DFT results

With r²SCAN on HSE06 geometries, we obtain for the nitrogen interstitial (Nᵢ) in monoclinic zirconium(IV) oxide (charge -2, spin 1/2, about C1 symmetry, nucleus: Zr with 7 O at 2.10 to 2.44 Å and 1 N at 2.17 Å, 2.17 Å from the atom with the most spin) (remark: this charge is never the stable one; the isotropic part lacks core polarization; in a test radical the isotropic part was over 25% off the all-electron value) a b(⁹¹Zr) (axial hf coupling, A∥ = a + 2b) of -1.58 MHz.